Simulation summary

| crystal | symmetry | system | theory | remark | result |
|---|---|---|---|---|---|
| chlorine-passivated Si0.5Ge0.5(100)-(2×1) surface with a single Cl on every dimer atom | - | reaction Ge2H6 → GeH2(GeH3)* + H*, 1.22 nm² periodic slab model | r2SCAN+rVV10 | one random arrangement of the alloy | length of the new Ge-Si bond in the product 2.40 Å; length of the new H-Ge bond in the product 1.56 Å |
| V_O–2F complex near the interface of a-Al2O3 on a-InGaZnO4 | - | distance from interface 2 into the amorphous Al2O3: 1.4 Å | HISS | one site in one model; shallow levels aren't counted | stable charge across the gap of amorphous InGaZnO4 0.00 e |
| a-InGaZnO4 at a low density of 4.75 g/cm³ | - | O atom (bonded to 2 In and 1 Ga; 2.55 Å from the defect) at an O vacancy (charge +2; the missing O was bonded to 2 In and 1 Ga; nearest metals In at 2.2 Å, Ga at 2.3 Å, Zn at 2.8 Å and In at 3.3 Å) | r2SCAN | such values missed their lab check; a learned potential made the glass; includes a lasting rearrangement of the glass | quadrupole coupling C_Q of ¹⁷O 6.30 MHz; field-gradient asymmetry η 0.17 |
| amorphous HfO2 with 6.7 OH per nm² | - | tetrakis(dimethylamido)hafnium adsorbed on a full inhibitor layer of 1,2,4-triazole (bound by triazole + OH* → C2H2N3* + H2O; 4.2 per nm²), 1.19 nm² cell | HSE06-D3(BJ)//r2SCAN+rVV10 | not checked against measurements; one patch of a glass that a learned potential made | molecular adsorption energy (negative if bound) -1.31 eV |
| hydrogenated amorphous SiCN with 21 atomic percent hydrogen (simulated as Si46N32C26H28) | - | one CO2 molecule, lowest-energy interstitial site of one cell, centre 2.44 Å from the nearest pristine host atom, shortest contact with the host C···H 2.52 Å | PBE0-D3(BJ) on r2SCAN+rVV10 geometries | not checked against measurements; the glass is a bond-switching model; for the intact gas, which may also react with the glass | solution energy (from the free gas, negative if bound) -0.41 eV |
| YCd3 | Cmcm | r2SCAN structure, axes c < a < b | r2SCAN + spin-orbit coupling | - | ballistic conductance per area (across the (111) plane) 0.516 ×10¹⁵ S/m² |
| Rh(acac)3 adsorbed on Rh(111) precovered with 3.8 NH per nm² | - | 1.57 nm² cell, acac: acetylacetonate | r2SCAN+rVV10//rev-vdW-DF2 | the same calculation in rev-vdW-DF2 missed its lab check on clean surfaces; the slab's lower magnetic state isn't used | adsorption energy (negative if bound) -2.28 eV; change in adsorption energy from the clean surface (positive if weaker) 1.00 eV |
| Co adatom on free-standing O-doped 1H-WS2 monolayer (one upper-face S replaced by O) | - | - | HSE06+rVV10 on r2SCAN+rVV10 geometries | the same calculation in r2SCAN+rVV10 missed its lab check | binding energy (at its deepest site, against the free atom, positive if bound) 1.11 eV; energy relative to the free atom (at the transition state for passing through) 2.88 eV; energy relative to an adatom on the pristine sheet (at its deepest site) 0.02 eV; energy relative to an adatom on the pristine sheet (at the transition state for passing through) 4.02 eV |
| silicon-doped InAs (F-43m) with a dopant concentration of 6.6×10²⁰ atoms/cm³ (3.7% of the arsenic replaced) | - | periodic impurity array (q = 0), undoped r2SCAN+rVV10 latt. params., w/o SOC | TASK on r2SCAN geometries | not checked against measurements | shift of the valence band edge on doping (aligned at the host's cores) 0.127 eV; spectral weight kept by the valence band edge 92 %; share of the valence band edge on Si 5.5 %; shift of the conduction band edge on doping (aligned at the host's cores) 0.112 eV; spectral weight kept by the conduction band edge 97 %; share of the conduction band edge on Si 1.2 % |
| a-SiO2 (4.1 OH/nm²) | - | HfCl4 adsorbed on a full inhibitor layer of trimethoxy(propyl)silane (bound by Si(nPr)(OMe)3 + H* → SiC5H13O2* + CH4O; 2.8 per nm²), less one molecule per cell,, 1.45 nm² periodic slab model | transition-state theory on ωB97M-V//r2SCAN+rVV10 | not checked against measurements; one patch of a glass that a learned potential made; the slab has a lower form; with estimated vibrations | Arrhenius activation energy of molecular desorption (250 °C) 1.40 eV; log10 of the rate constant of molecular desorption in s⁻¹ (150 °C) 1.0; log10 of the rate constant of molecular desorption in s⁻¹ (250 °C) 4.2; log10 of the rate constant of molecular desorption in s⁻¹ (350 °C) 6.3 |
| pristine TiN(100) against an amorphous SiO2 surface carrying 4.1 OH groups per nm² | - | initial uptake of tricarbonyl(cycloheptatriene)molybdenum after the inhibitor butylphosphonic acid (100 Pa; a layer with a one-molecule gap in each cell wherever it stays), 10 Pa precursor partial pressure | transition-state theory on r2SCAN+rVV10 (no better than guessing on published processes) | this method missed its lab check on sticking probabilities; first steps on ideal surfaces, not a film's selectivity; one patch of a glass that a learned potential made; the slab has a lower form; this approach missed its lab check on selectivity; uptake on SiO2 may be too high; uptake on TiN(100) is rough | log10 of the uptake rate on TiN(100) over that on SiO2 (150 °C) -27.8; log10 of the uptake rate on TiN(100) over that on SiO2 (250 °C) -23.0; log10 of the uptake rate on TiN(100) over that on SiO2 (350 °C) -19.7 |
| an O vacancy with added NH near the interface of amorphous HfO2 on amorphous In2O3 | - | 1.3 Å into the amorphous In2O3 from interface 1 | TASK | one site in one model; a metastable level in HSE06; the glass itself may hold the carrier; the same calculation in HSE06 missed its lab check | transition level above valence band of amorphous In2O3 (+1/0) 0.68 eV |
| amorphous In-Ga oxide (In:Ga = 3:1) | - | O atom (bonded to 3 In and 1 Ga; 3.17 Å from the defect) at an O vacancy holding one H (charge -1; as H on metal; the missing O was bonded to 4 In; nearest metals Ga at 1.6 Å, In at 2.2 Å, In at 2.3 Å, In at 2.6 Å and In at 3.7 Å) | LAK on r2SCAN geometries | such values missed their lab check; a learned potential made the glass; it may ionize in a larger cell; metals trap two of the electrons, and in HSE06 such forms are almost never as stable as charge +1 | quadrupole coupling C_Q of ¹⁷O -1.80 MHz |
| amorphous In-Ga-Zn-O (In:Ga:Zn = 4:2:3) | - | O atom (bonded to 1 Ga and 2 Zn; 2.79 Å from the defect) at interstitial H (charge +1; as a hydroxyl; nearest metals Zn at 2.4 Å, In at 2.5 Å, Zn at 2.6 Å, In at 2.7 Å and Ga at 3.0 Å) | LAK on r2SCAN geometries | such values missed their lab check; a learned potential made the glass | quadrupole coupling C_Q of ¹⁷O 4.42 MHz |
| sapphire (Al2O3) | - | C_Al–C_Al, q = +2, point group C_i | PBEsol at r2SCAN's lattice | - | mean distance from C to 2 O neighbours (for the other of the defect's two C) 1.293 Å; mean distance from C to 2 O neighbours (for one of the defect's two C) 1.293 Å |
| substitutional aluminum at the Hf site in the 180° polarization domain wall lying on (110) in Pca2_1 Hf0.5Zr0.5O2 | - | with the tetragonal pattern reversed and the polar layers in register, cations ordered in planes that alternate along c, charge -1, defect at (0.5, 0.5, 0) of the non-polar parent's cell, one defect per 74 Å² of wall, wall moving with oxygen crossing the cation plane | PBEsol on r2SCAN+rVV10 geometries | not checked against measurements; depends on the cell's width; uncorrected for its images' field, which can attract the wall | barrier for the wall to step through the defect (easier direction) 0.296 eV; barrier for the wall to step through the defect (harder direction) 0.520 eV; highest overall climb for the wall to pass the defect (easier direction) 0.456 eV; highest overall climb for the wall to pass the defect (harder direction) 0.602 eV |
| aqueous cleavage of the B-N bond of B(OH)2-NHB(NH2)2 (a cluster model of boron nitride) by water | - | in neat water with 3 additional explicit waters, associative route | ωB97M-V/SMD//B3LYP-D4 | this method missed its lab check; in ωB97M-V/SMD it lies below a neighboring minimum, so is no barrier from that side | Gibbs energy of the first transition state relative to the separated reactants (B-O forms, 25 °C) 58.4 kJ/mol |
| isolated Rh atom on defective free-standing ML InSe (one V_Se, upper face) | - | - | RPBE on r2SCAN+rVV10 geometries | the same calculation in r2SCAN+rVV10 missed its lab check | binding energy (at its deepest site, against the free atom, positive if bound) 5.22 eV; energy relative to the free atom (at the transition state for passing through) -2.47 eV; energy relative to an adatom on the pristine sheet (at its deepest site) -2.32 eV; energy relative to an adatom on the pristine sheet (at the transition state for passing through) 0.43 eV |
| gas-phase dissociative electron attachment e⁻ + Mo(tBu)Cl5 → MoCl5⁻ + tBu | - | - | B2GP-PLYP-D3(BJ)//ωB97X-D3(BJ) | not checked against measurements; the neutral has a lower form | thermochemical threshold energy at 0 K -3.48 eV |
| amorphous SiBCN (hydrogen content 8 at.%, cell composition Si28B24N54C8H10) | - | one NH3 molecule | transition-state theory on PBE0-D3(BJ) on r2SCAN+rVV10 geometries | not checked against measurements; the glass is a bond-switching model; for the intact gas, which may also react with the glass; uncertain by an order of magnitude or more; a real film may be far more permeable; in some cells the gas only turns or shifts at the saddle, or the barrier is only a lower bound for its path, or a lower path may be missing, or counted from a lower form of the glass | log10 of the permeability in mol/(m s Pa) (dilute gas, 200 °C, median over 5 cells) -22.0; log10 of the permeability in mol/(m s Pa) (dilute gas, 400 °C, median over 5 cells) -20.1 |
| scission of the Si-N bond of Si(OH)3-N(SiH3)2 (a Si3N4 model cluster) by OH⁻ in aqueous solution | - | microsolvated by 3 extra waters, 1 mol/L etchant, associative route, not the most favorable path found | LC-ωPBE-D3(BJ)/SMD//B3LYP-D4 | this method missed its lab check; ωB97M-V's Si-N barriers are far below those from measured etch rates | Gibbs energy barrier at 25 °C (largest rise from the reactants or any minimum reached first) 83.6 kJ/mol |
| interstitial H in non-crystalline Ga-Zn oxide of metal ratio Ga:Zn = 1:5 | - | N = 150 atoms, sample 5 | r2SCAN + transition-state theory | a learned potential made the glass; the activation energy is too high, to judge by measurements | activation energy of the defect's diffusivity (charge +1, 100 to 400 °C) 1.23 eV; log10 of the diffusivity's Arrhenius prefactor in cm²/s (charge +1, 100 to 400 °C) -0.3 |
| adsorbate-free Mo(110) surface | - | ordered monolayer of the phosphonic acid C12H27O3P (R-PO(OH)2 → RPO3H* + ½ H2, R = dodecyl), areal density 4.09 nm⁻², 2-molecule supercell | rev-vdW-DF2 | this kind of calculation missed its lab check; such changes were mostly too negative | change in work function on coating -2.53 eV |
| Ga(OH)2(H2O)-PH2 + Cl2 reaction in water (Ga–P bond oxidation, cluster model of GaP) | - | with 3 extra water molecules treated explicitly, 1 mol L⁻¹ etchant, oxidation via a multistep mechanism | ωB97M-V/SMD//B3LYP-D4 | this method missed its lab check; includes the metal's uptake of water; the metal may hold too few waters | Gibbs energy of the reactant complex relative to the separated reactants (25 °C) 4.7 kJ/mol; Gibbs energy of the first intermediate relative to the separated reactants (with the bond whole and no new group other than water on the metal after the oxidant has split, 25 °C) -201.7 kJ/mol; Gibbs energy of the second intermediate relative to the separated reactants (with the bond whole and no new group other than water on the metal after the oxidant has split, 25 °C) -222.2 kJ/mol; Gibbs energy of the third intermediate relative to the separated reactants (with the bond whole and a new group other than water on the metal after the oxidant has split, 25 °C) -234.5 kJ/mol; Gibbs energy of the fourth transition state relative to the separated reactants (Ga-P breaks, 25 °C) -228.2 kJ/mol; Gibbs energy of the product complex relative to the separated reactants (25 °C) -339.5 kJ/mol |